Calculated properties

| Compound | Symmetry | System | Theory | Remark | Formation enthalpy [eV] |
|---|---|---|---|---|---|
| kyanite (Al2SiO5) | P-1 | neutral Si vacancy (site 1 of 2), 32-atom cell, from the pure elements | LAK | doubtful: it includes the strain energy of another functional's geometry | 14.7 |
| Ba1 Pt1 Si3 | No. 107 | point defect Vac_Pt^×, 25-atom cell, from the pure elements | PBEsol | - | 3.4 |
| inverse spinel MgGa2O4 | Imma | neutral O vacancy (next to 3 Ga and 1 Mg), 28-atom cell, from the pure elements | MACE-MPA-0 (machine-learned potential) | - | 5.4 |
| orthorhombic Ag3Sn | - | point defect Ag_Sn^×, 32-atom cell, Ag-rich | PBE | doubtful | 0.0 |
| Hf1 S2 Se2 Zr1 | No. 164 | point defect Zr_Hf^×, 24-atom cell, from the pure elements | PBE+D3(BJ) | - | 0.0 |
| S2 Se1 Te1 Zr2 | - | point defect Vac_S^× (site 1 of 2) in a sheet, 36-atom cell, from the pure elements | PBE | - | 3.2 |
| Pb3 Se1 Te2 | No. 164 | point defect Vac_Pb^× (next to 3 Se and 3 Te), 24-atom cell, from the pure elements | LDA | - | 1.9 |
| ordered W0.5Mo0.5 | No. 74 | point defect W_Mo^×, 36-atom cell, W-rich | r2SCAN | - | 0.0 |